When Sn2Au3Ge2(001) surface in #12 (film 12.5 angstroms in thickness) is calculated with r2SCAN meta-GGA, the surface energy is 0.78 J/m2.

When CuAg2Co2 in #160 is calculated with r2SCAN meta-GGA, the density of states within about 0.2 eV of the Fermi level is 0.537 states/eV per atom, the spin polarisation near the Fermi level is -51.54 % and the largest spin moment on one atom is 2.067 μB.

When CuPtZr4(110) surface in #123 (film 7.0 angstroms in thickness) is calculated with HSE06 hybrid DFT, the work function is 3.73 eV.

We ran DFT (PBEsol) on the Ta_Zr defect in Ru7Zr4Si6 in #229 (1 out of 8) and found that its density of states within about 0.4 eV of the Fermi level is 0.650 states/eV per atom.